Calculated properties

## (101) surface of α-cristobalite SiO2 with 4.9 Q³ silanols/nm², band of the O-H stretch of weakly hydrogen-bonded OH bonded to Si (one mode per cell) at the reacting site before the step Zn-O-H* + Hf(NMe2)4 → Zn-O-Hf(NMe2)3* + HNMe2 (earlier: ZnMe2 binds at O-H and loses Me as CH4, then H2O replaces the grafted group's Me with OH, releasing CH4), 1.6 nm² cell
DFT-PBEsol results
remark: not checked against measurements; rough, from few k-points
infrared intensity (per cell, summed over both in-plane directions): 510 km/mol